Computed values

Within r2SCAN, orthorhombic Hf-Zr-Pd compound HfZrPd$_{2}$ [Amm2, No. 38] is found to have a formation energy of -0.68 eV/atom.
trigonal cesium silver gallium chloride (CsAgGa$_{2}$Cl$_{8}$) [P-3, No. 147] was studied in r2SCAN+rVV10, where its formation energy equals -1.52 eV/atom.
monoclinic scandium telluride (Sc$_{2}$Te$_{3}$) [P2$_{1}$/m, No. 11] was studied in r2SCAN+rVV10, where its formation energy equals -1.43 eV/atom.
hexagonal Rh-Cu-Au compound RhCu$_{6}$Au$_{2}$ [P6/mmm, No. 191] was studied in r2SCAN, where its formation energy equals 0.05 eV/atom.
Within r2SCAN+U, monoclinic rubidium thallium plutonium oxide (Rb$_{2}$Tl$_{3}$PuO$_{6}$) [C2/m, No. 12] is found to have a formation energy of -1.70 eV/atom.
KAuAmSe3 [Cmcm] was studied in r2SCAN+rVV10, where its formation energy equals -1.17 eV/atom.
hexagonal Ca-Mg compound CaMg$_{5}$ [P6/mmm, No. 191] was studied in r2SCAN, where its formation energy equals -0.02 eV/atom.
rhombohedral cesium rubidium silver antimonide (Cs$_{2}$RbAg$_{3}$Sb$_{2}$) [R-3m, No. 166] was studied in r2SCAN+rVV10, where its formation energy equals -0.39 eV/atom.